monoclinic Na2SrPuBr8 (P2/m, monoclinic); r2SCAN+rVV10; conduction-band effective mass: 17.00 mₑ